Crystal & Functional & Computed least direct gap [eV] & Computed band gap with spin-orbit coupling [eV] \\
\hline
triclinic Gd$_2$Si$_2$O$_7$ & HSE06 hybrid DFT & 6.50 & 6.25 \\